Computed values

| crystal | symmetry | measured | method | remark | formation enthalpy [eV per atom] |
|---|---|---|---|---|---|
| Na2TeO4 | I4/mmm | Na2TeO4 (phase not stated): formation enthalpy -313 kcal/mol (298 K) | RPA@r2SCAN | doubtful: it includes the strain energy of another functional's geometry | -1.5 |
| Al5H9 | I4mm | - | rev-vdW-DF2 | - | 0.2 |
| In2Al2NAs3 | P-4m2 | - | DFT (LDA) | - | -0.3 |
| HfPtO4 | I41md | - | r2SCAN+D3(BJ) | - | -2.2 |
| η-Cu2In | - | formation enthalpy -24 kJ/mol (η) | MS-PBEl | - | 0.1 |
| YPt5 | Cm | - | DFT-PBEsol | - | -0.6 |
| W2Mo4AlGa | P1 | - | DFT-HSE06 | doubtful: it includes the strain energy of another functional's geometry | -0.1 |
| NaMoIn2F6 | Fm-3m | - | MS1 | - | -2.1 |
| Ti4NiGaN2 | P-6m2 | - | BEEF-vdW | - | -1.0 |
| TaRuCoGa | P-42m | - | DFT-PBEsol | - | -0.4 |
| SnTiPtSe6 | P-31m | - | MS-PBEl | doubtful: it includes the strain energy of another functional's geometry | -0.6 |
| Ca2In6SiGe | Amm2 | - | DFT (LDA) | - | -0.2 |